DFT results

crystal, system, functional, remark, adsorption energy of the reacted state relative to the gas-phase molecule (negative if exothermic) [eV]
"OH adsorbed on Co(0001), with a full layer of H in fcc hollows", "coverage 1.19 per nm², reacted: OH2 (with H from the surface, unbound)", vdW-DF2, not checked against measurements; other products may be lower, -2.76
CF2 adsorbed on AlN(0001) with 3/4 ML F (three F per four top Al atoms), "coverage 1.00 per nm², reacted: split into C (on Al and N) and 2 × F (on Al), 2 C-F bonds opened", rev-vdW-DF2//r2SCAN+rVV10, not checked against measurements; the slab has an unscreened polarization field; other products may be lower, -4.34
acetylacetone (enol) adsorbed on bare 4H-SiC(11-20), "coverage 0.93 per nm², reacted: split into C5H7O2 (on C and Si) and H (on C), 1 O-H bond opened and 1 C-C bond formed", ωB97M-V//r2SCAN+rVV10, the same calculation in r2SCAN+rVV10 missed its lab check; other products may be lower, -5.64
RuO4 adsorption on Si(100)-2×1 with a single F on each atom of every dimer, "coverage 0.85 per nm², reacted: split into RuO2 (on Si) and 2 × O (on Si), 2 Ru-O bonds opened", HSE06-D3//r2SCAN+rVV10, not checked against measurements; other products may be lower, -8.28